ZnCdAlGa3O8 (P-1); MACE-MPA-0 (machine-learned potential); isotropic shear modulus μ (Hill approximation) 71.22 GPa; E_VRH 187.7 GPa; highest Γ-point phonon frequency of the simulation cell 655.7 cm⁻¹; enthalpy of mixing ΔH_mix from the C2/m end members ZnCdGa4O8 and ZnCdAl4O8 -4.793 meV/atom; polycrystalline Poisson's ratio ν (Hill average) 0.318; vL (polycrystal) 6.779 km s⁻¹
CdZn2S2Se (R3m); M06-SX; V/N 22.4 A^3/atom
LiIn2SbTe2 (I-4m2), -1.5% biaxial strain in the (110) plane; r2SCAN meta-GGA (remark: without LO-TO splitting); maximum zone-center phonon frequency (no LO-TO splitting) 331 cm⁻¹
CaPdTe (F-43m); WC; V/N 23.9 A^3/atom